Calculated properties

GeSi2N4 (space group Pm), +1.5% biaxial strain in the (001) plane / PBE / calculated minimum direct band gap 3.810 eV
GaLuO3 (space group C2/m) / PBE / calculated minimum direct band gap 2.909 eV
AlBP$_{2}$ (space group P-6m2, #187) / PBE+rVV10L / calculated minimum direct band gap 0.431 eV
Cd$_{6}$S$_{2}$Se$_{3}$Te (space group P31m, #157) / HSE06@PBE / calculated minimum direct band gap 1.655 eV
MoSeTe, sheet / HSE06@PBE / calculated minimum direct band gap 1.776 eV
Zr$_{2}$As$_{3}$PS$_{12}$ (space group Pm, #6) / r²SCAN+D3(BJ) / calculated minimum direct band gap 1.659 eV
ordered MgSe$_{0.25}$Te$_{0.75}$ (space group P-4m2, #115) / B3LYP / calculated minimum direct band gap 3.525 eV
LaYAl$_{2}$O$_{6}$ (space group I-42m, #121) / revPBE / calculated minimum direct band gap 3.774 eV